Simulation summary

Al$_3$AsTe$_3$ (Cm) by r2SCAN+rVV10 => band gap pressure coefficient -2.5 meV/GPa, theoretical dE_g/d ln V 0.11 eV, bulk modulus under hydrostatic loading 43.5 GPa